Calculated properties

Cs2K3NaH4F2 (space group C2) (+0.5% biaxial strain in the (001) plane) was studied in PET-OMAD-S (machine-learned potential), where its cell volume per atom equals 23 Å^3/atom. Nb2SO3 (space group Pm, No. 6) was studied in rVV10, where its cell volume per atom equals 15 Å^3/atom. Within rVV10, InSbS3 (space group Cmc21, No. 36) is found to have a cell volume per atom of 25 Å^3/atom. Within DFT (LDA), Ge3Si3C2 (space group Pmm2, No. 25) (under 4.5 GPa pressure) is found to have a cell volume per atom of 15 Å^3/atom. Within DFT-HSE06, Ta4Pd (space group Fmmm, No. 69) is found to have a cell volume per atom of 17 Å^3/atom. Within PET-OMat-S (machine-learned potential), Mg2CuIn (space group Cmmm) is found to have a cell volume per atom of 19 Å^3/atom. Within HSEsol, BaPt3 (space group R-3m, No. 166) is found to have a cell volume per atom of 24 Å^3/atom. Within MS0, Ni4GeSi (space group P4/mmm) is found to have a cell volume per atom of 12 Å^3/atom.